Computed values

compound; symmetry; theory; result
HfTi3Si4; Pmmm; vdW-DF2; density of electronic states g(E) within roughly 0.2 eV on either side of the Fermi level 0.556 states/eV per atom
ordered ReS1.5Te0.5; P3m1, No. 156; revPBE; "density of electronic states g(E) within roughly 0.2 eV on either side of the Fermi level 0.805 states/eV per atom; largest local spin magnetic moment μ_spin 0.000 μ_B"